Computed values

Calculations on substitutional Co on a Ti site at the C54 TiSi$_{2}$(001)/Si-terminated 3C-SiC(111) coincidence interface (one solute atom per 0.59 nm², matched at 3:7 surface cells, rotated by 10.7°, SiC strained by 1.6% and 1%, with a the shortest axis and c the longest) with PBEsol (remark: not checked against measurements; an idealized interface, with no sites tried inside the SiC) yield a min E$_{seg}$ vs. substitutional solute in bulk TiSi$_{2}$ (E$_{seg}$ < 0: segregation favored) of -1.36 eV.